DFT results

Task: estimate the MACE-MPA-0 (machine-learned potential) result for In2GeSiO7 in Cm, monoclinic (-2% biaxial strain in the (001) plane).
Answer: strain energy E_s 5.157 meV atom⁻¹ and average in-plane stress (σ_xx + σ_yy)/2 (tensile > 0) -3.139 GPa

Task: estimate the GGA-PBEsol result for AgAl in Pmmn (+2.4% biaxial strain in the (010) plane) (remark: doubtful: it includes the strain energy of another functional's geometry).
Answer: strain energy E_s 11.41 meV atom⁻¹

Task: estimate the SevenNet-0 (machine-learned potential) result for ordered In0.5Al0.5N in P3m1, trigonal (+1.5% biaxial strain in the (0001) plane, other dimensions held).
Answer: strain energy E_s 6.897 meV atom⁻¹ and average in-plane stress (σ_xx + σ_yy)/2 (tensile > 0) 5.357 GPa

Task: estimate the GGA-PBE result for ordered YTa0.5Nb0.5O4 in C2, monoclinic (+3% uniaxial strain along [010], other dimensions held).
Answer: strain energy E_s 6.127 meV atom⁻¹ and uniaxial stress σ (positive in tension) 5.366 GPa

Q: What does PET-OMAD-S (machine-learned potential) give for Al2NP in P3m1 (-2% biaxial strain in the (11-20) plane)?
A: The strain energy E_s is 8.229 meV atom⁻¹ and the average in-plane stress (σ_xx + σ_yy)/2 (tensile > 0) is -4.502 GPa.

Task: estimate the GGA-PBEsol result for spinel Mg2GeO4 (+2% biaxial strain in the (110) plane, other dimensions held).
Answer: strain energy E_s 9.256 meV atom⁻¹ and average in-plane stress (σ_xx + σ_yy)/2 (tensile > 0) 7.519 GPa

Task: estimate the GFN1-xTB (tight binding) result for V2Ti2HfN5 in R-3m, rhombohedral (+1.6% uniaxial strain along [0001]) (remark: doubtful: it relaxed to a cell whose proportions differ from the given one's by over 8%).
Answer: strain energy E_s 2.655 meV atom⁻¹ and uniaxial stress σ (positive in tension) 4.650 GPa

Q: What does SevenNet-l3i5 (machine-learned potential) give for rutile TiO2 in P42/mnm (+1.5% biaxial strain in the (001) plane, other dimensions held)?
A: The strain energy E_s is 6.257 meV atom⁻¹ and the average in-plane stress (σ_xx + σ_yy)/2 (tensile > 0) is 5.984 GPa.

Q: What does r²SCAN give for stannite SnZnCu2S4 (+1.6% uniaxial strain along [001], other dimensions held)?
A: The strain energy E_s is 1.442 meV atom⁻¹ and the uniaxial stress σ (positive in tension) is 1.613 GPa.

Q: What does DFT-LDA give for 6H-ZnS in P6_3mc, hexagonal (-4.5% uniaxial strain along [0001], other dimensions held)?
A: The strain energy E_s is 19.86 meV atom⁻¹ and the uniaxial stress σ (positive in tension) is -7.660 GPa.

Task: estimate the GFN1-xTB (tight binding) result for In4AlP5 in R3m (-2% biaxial strain in the (0001) plane).
Answer: strain energy E_s 8.233 meV atom⁻¹ and average in-plane stress (σ_xx + σ_yy)/2 (tensile > 0) -2.606 GPa

Task: estimate the r²SCAN result for cubic double perovskite NbYBa2O6 (+1.5% biaxial strain in the (001) plane, other dimensions held).
Answer: strain energy E_s 6.843 meV atom⁻¹ and average in-plane stress (σ_xx + σ_yy)/2 (tensile > 0) 5.044 GPa

Task: estimate the PET-OMat-S (machine-learned potential) result for NiCo2Pd in P2_1/m, monoclinic (+1% biaxial strain in the (100) plane).
Answer: strain energy E_s 2.495 meV atom⁻¹ and average in-plane stress (σ_xx + σ_yy)/2 (tensile > 0) 3.283 GPa

Task: estimate the PET-OMat-S+D3(BJ) (machine-learned potential) result for Cd2OS in P3m1, trigonal (+2.4% biaxial strain in the (0001) plane).
Answer: strain energy E_s 6.579 meV atom⁻¹ and average in-plane stress (σ_xx + σ_yy)/2 (tensile > 0) 2.089 GPa

Task: estimate the GGA-PBEsol result for Pb3CdTe4 in Pm-3m, cubic (+2.4% biaxial strain in the (001) plane).
Answer: strain energy E_s 13.22 meV atom⁻¹ and average in-plane stress (σ_xx + σ_yy)/2 (tensile > 0) 2.587 GPa

Q: What does EAM (force field) give for Cu4AgPt in Pm, monoclinic (+0.5% biaxial strain in the (001) plane)?
A: The strain energy E_s is 0.401 meV atom⁻¹ and the average in-plane stress (σ_xx + σ_yy)/2 (tensile > 0) is 0.974 GPa.